r2SCAN gives a Ba atom occupying a La lattice site in Sr$_{2}$La$_{2}$O$_{5}$ (No. 64) (1 in 8) a calculated largest spacing between adjacent energy levels near the Fermi level of 3.902 eV and a calculated energy gap between occupied and unoccupied states of 0.000 eV.
HISS predicts that a neutral Pb antisite on the Cd site in SrPbCdO$_{2}$Cl$_{2}$ (No. 8) (28-atom cell) has a calculated largest spacing between adjacent energy levels near the Fermi level of 3.944 eV and a calculated energy gap between occupied and unoccupied states of 3.944 eV.